Simulation summary

| Crystal | Symmetry | Case | experiment | Functional | Remark | Result |
|---|---|---|---|---|---|---|
| Pb2Zn2S3Te | P3m1 | - | - | PBEsol | doubtful: it includes the strain energy of another functional's geometry | energy of formation -0.42 eV per atom |
| MoSiC2 | P3m1 | - | - | PET-OMat-S (machine-learned potential) | - | lowest optical phonon at the zone centre (negative if imaginary) 142.3 cm⁻¹ |
| PbSn4SeTe4 | I4/mmm | -1% biaxial strain in the (001) plane | - | PBEsol | - | energy relative to the unstrained cell 2.751 meV/atom; mean in-plane stress, positive in tension -1.467 GPa |
| Cu3In2AlO6 | C2/m | +4.5% (010) biaxial strain | - | r²SCAN | doubtful: it includes the strain energy of another functional's geometry | energy relative to the unstrained cell 49.67 meV/atom |
| ordered Ta0.5Nb0.5 | Cmmm | in the TaW lattice | - | r²SCAN | without LO-TO splitting | top optical phonon 180 cm⁻¹ |
| NaAsSeTe | P3m1 | - | - | PBEsol | - | energy of formation -0.19 eV per atom |
| NaH2N | P42/ncm | - | NaH2N (rhombic, Fddd): formation enthalpy -124 kJ/mol (298 K) | MACE-MPA-0+D3(BJ) (machine-learned potential) | doubtful: it relaxed to a cell whose proportions differ from the given one's by over 8% | energy of formation -0.48 eV per atom |
| K2Na2OI2 | I4/mmm | - | - | PBEsol | - | volume 30.1 Å³ per atom |